gaseous C6H6, name: benzene by ωB97M-V without VV10//ωB97X-D3(BJ) => dipole moment 0.00 D, mean static electronic polarizability 10.2 Å³
diamond cubic silicon in Fd-3m, nitrogen–boron complex (N_{Si}–B_{Si}), charge -1, C3v symmetry, local vibrational mode: the highest of 2, 2-fold degenerate by RPBE at r2SCAN's lattice => harmonic wavenumber (64-site cell, one k-point) 719 cm-1
N adatom on clean Cu(100), surface coverage 0.99 /nm² by vdW-DF2 => shortest bond from adsorbate N to surface Cu 1.97 Å
OH-terminated α-cristobalite SiO₂(101) (4.9 single Si-OH per nm²) after uptake of 0.6 HCl per nm², reaction HCl(g) → HCl(surface, split or whole), 1.63 nm² slab cell by r2SCAN+rVV10 (remark: not checked against measurements) => mean reaction energy (from zero up to this coverage) -0.49 eV
amorphous oxide of In and Zn in the atomic ratio 1:1, O atom (bonded to 4 In; 3.12 Å from the defect) at interstitial H (charge -1; as H on metal; nearest metals In at 1.8 Å, In at 2.0 Å, In at 2.9 Å, In at 2.9 Å and In at 3.0 Å) by r²SCAN (remark: not checked against measurements; a learned potential made the glass; usually not the lowest form at this charge; without the cell's charged background, about 0.2 eV higher per unit of positive charge; with the core hole its sign may differ) => initial-state O 1s binding-energy shift (relative to its element's mean in the defect-free film) -0.47 eV, initial-state O 1s binding-energy shift (relative to the same atom without the defect) 0.06 eV
gaseous Ir(C5Me5)(CO), name: carbonyl(pentamethylcyclopentadienyl)iridium by ωB97X-D3(BJ) (remark: a ground state's spin is unsure) => shortest Ir-C distance (center to ligand) 1.863 Å, longest Ir-C distance (center to ligand) 2.244 Å, C-Ir-C5Me5 angle 140 degrees
low-density a-InGaZnO₄ (5.53 g/cm³) with interstitial H, O–(2 Ga, 2 Zn) sites, mean value by r²SCAN (remark: a learned potential made the glass; not checked against measurements) => energy relative to the average O site (charge +1) 0.13 eV
H-covered (000-1) surface of 4H-SiC, neutral Al atom on Si's site, in-plane supercell area 0.98 nm² by RPBE//r2SCAN+rVV10 (remark: r2SCAN+rVV10 missed its lab check) => segregation energy from the sixth atomic layer to the second atomic layer (negative if favourable) 0.19 eV, segregation energy from the sixth atomic layer to the fourth atomic layer (negative if favourable) -0.02 eV
gas-phase abstraction Ir(acac)(CO)2 + H → Ir(CH3C(O)CHC(CH2)O)(CO)2 + H2, acac: acetylacetonate by PW6B95-D3(BJ)//ωB97X-D3(BJ) (remark: the same calculation in ωB97M-V missed its lab check on activation energies) => activation enthalpy at 298 K (from separated reactants, doublet path) 19.1 kJ/mol
molybdenum in Im-3m, migration of the helium interstitial by RPBE on rescaled r2SCAN geometries (remark: not checked against measurements) => migration barrier for diffusion in three dimensions (without zero-point energy) 0.06 eV, migration barrier for diffusion in three dimensions (with zero-point energy from r2SCAN) 0.05 eV
gas-phase reaction Mo(MeCp)(CO)2(NO) → Mo(MeCp)(CO)(NO) + CO by a collision-limit estimate on ωB97M(2)//PBE0-D3(BJ) (remark: not checked against measurements) => log10 of an upper bound on the high-pressure rate constant in s⁻¹ (200 °C) -5.1, log10 of an upper bound on the high-pressure rate constant in s⁻¹ (300 °C) -1.0, log10 of an upper bound on the high-pressure rate constant in s⁻¹ (400 °C) 1.8
bare Ru(0001) versus amorphous Si2N2O with 1.7 NH2, 3.4 OH and 3.4 NH per nm², initial uptake of bis(ethylcyclopentadienyl)ruthenium after the inhibitor aniline (100 Pa; a full layer wherever it stays), gas-phase precursor at a pressure of 10 Pa by transition-state theory on rev-vdW-DF2//r2SCAN+rVV10 (no better than guessing on published processes) (remark: this method missed its lab check on sticking probabilities; first steps on ideal surfaces, not a film's selectivity; one patch of a glass that a learned potential made; the slab has a lower form; this approach missed its lab check on selectivity; uptake on Ru(0001) may be too high; uptake on Si2N2O may be too high) => log10 of the uptake rate on Ru(0001) over that on Si2N2O (150 °C) 23.8, log10 of the uptake rate on Ru(0001) over that on Si2N2O (250 °C) 19.1, log10 of the uptake rate on Ru(0001) over that on Si2N2O (350 °C) 15.9
CH₄ adsorbate on bixbyite Y₂O₃(111) bearing 3.1 bridging F per nm² from fluorination, molecular adsorption, coverage 0.52 nm⁻² by r2SCAN+rVV10 => shortest nonbonded distance from adsorbate H to surface Y 3.06 Å, largest change in C-H bond length on adsorption 0.006 Å
single vanadium adatom on suspended monolayer TaS₂ (1H polytype) without defects by rev-vdW-DF2 (remark: the same calculation in r2SCAN+rVV10 missed its lab check) => binding energy (at its deepest site, against the free atom, positive if bound) 5.47 eV, energy relative to the free atom (at the transition state for passing through) -2.56 eV, energy relative to bulk V (at its deepest site) 0.10 eV, energy relative to bulk V (at the transition state for passing through) 3.01 eV
gas-phase dissociative ionization e⁻ + 4-FC6H4NH2 → C6H6N (SMILES Nc1cc[c]cc1) + F⁺ + 2 e⁻, parent molecule: 4-fluoroaniline by CCSD(T)//ωB97X-D3(BJ) => thermochemical threshold energy at 0 K 22.72 eV
3C-silicon carbide, oxygen incorporated on the carbon sublattice, 3C polytype, charge +1, spin 1/2, about Td symmetry, nucleus: Si with 3 C at 1.84 Å and 1 O at 2.02 Å, with the most spin, mean of 4 alike by HSE06 (remark: the cell is far too small for this state) => net spin on the atom (in its Voronoi cell) 0.039 electrons, net s spin on the atom (in its PAW sphere) 0.001 electrons, net p spin on the atom (in its PAW sphere) 0.016 electrons, net d spin on the atom (in its PAW sphere) 0.001 electrons